DFT results

Calculations on the (100) Li₂AcBS₄ surface in I4̄2m (9.5 Å thin film) with r²SCAN+D3(BJ)-ATM yield an E_vac − E_CBM of 3.88 eV.

With HSE06, we obtain for HfIrRhSn in I4̄m2 a K0 of 216 GPa.